Calculated properties

Task: estimate the DFT-r2SCAN result for a (100) slab of FeSb2O6 [No. 136] (7.0 Å thin film).
Answer: γ_surf 1.28 J m⁻²

Q: What does DFT-HSE06 give for the point defect Hf_Zn in kesterite-type CZTS (substituted fraction x = 1/5) (remark: doubtful: it includes the strain energy of another functional's geometry)?
A: The energy of substitution is 0.67 eV.

Q: What does DFT-PBEsol give for the point defect V_Al× (next to 2 As and 2 Sb) in ordered In0.6Al0.4As0.2Sb0.8 [No. 44] (pure-element reservoirs, 30-atom supercell) (remark: doubtful)?
A: The energy of formation is 2.73 eV.

Q: What does DFT-PBEsol give for FePt2Au3 [Cm]?
A: The density of states N(E) averaged over approximately EF ± 0.4 eV is 0.753 states/eV per atom, the spin polarisation in the vicinity of the Fermi level is -50.04 %, the highest spin moment of any atom is 3.063 μB and the E_mix (ref. FePt5 and FeAu5, both C2/m) is 18.56 meV/atom.

Q: What does vdW-DF-C09 give for a (110) slab of CoFeMnTi [No. 216] (8.1 Å thin film) (remark: doubtful)?
A: The workfunction is 4.39 eV.

Task: estimate the DFT (LDA) result for CdPb5S6 [No. 12].
Answer: bulk modulus K 67 GPa

Task: estimate the DFT-HSE06 result for the point defect V_Sc× (3-fold site) in Sc3C2 [No. 164] (35-atom simulation cell).
Answer: density of states N(E) averaged over approximately EF ± 0.4 eV 0.271 states/eV per atom

Task: estimate the DFT (LDA) result for TiLiNaF6 [No. 149].
Answer: vt (polycrystal) 3.283 km s⁻¹ and elastic Debye temperature θD 494.6 K

Q: What does HSE06+D3(BJ) give for a two-dimensional crystal of Pt2Sn2TiSe10 [No. 12] (1L nanosheet)?
A: The calculated band-gap energy is 0.89 eV.

Task: estimate the DFT-r2SCAN result for the point defect Sb_Ti in Ti2GeO6 [No. 136] (substituted fraction x = 1/8) (remark: doubtful).
Answer: net spin magnetic moment per cell 0.260 μB and highest spin moment of any atom 0.099 μB

Q: What does DFT-r2SCAN give for a (11-20) slab of Al2NbHf3C2 [No. 156] (6.4 Å thin film)?
A: The ⟨dNN⟩ is 2.273 angstrom, the slab thickness between the outermost nuclei is 4.875 angstrom and the smallest interatomic separation is 2.035 angstrom.

Task: estimate the DFT (LDA) result for AlTa2ZrC4 [No. 1].
Answer: density of states N(E) averaged over approximately EF ± 0.4 eV 0.196 states/eV per atom

Q: What does DFT-r2SCAN give for a (11-20) slab of ZnPd4Sc2Y [No. 166] (11.4 Å thin film)?
A: The workfunction is 3.59 eV.

Task: estimate the PBEsol+DMFT result for CoCaB [No. 129].
Answer: largest paramagnetic-state d-shell local moment at long times 0.042 μB, largest instantaneous d-shell magnetic moment 1.381 μB and m*/m_band 1.088

Task: estimate the HISS result for a (100) slab of GaZnSr [No. 44] (9.2 Å thin film).
Answer: calculated band-gap energy 0.00 eV

Q: What does DFT-r2SCAN give for Fe substituting for Ag in hcp Ag [P63/mmc] (1 in 36) (remark: doubtful)?
A: The energy of substitution is 1.32 eV.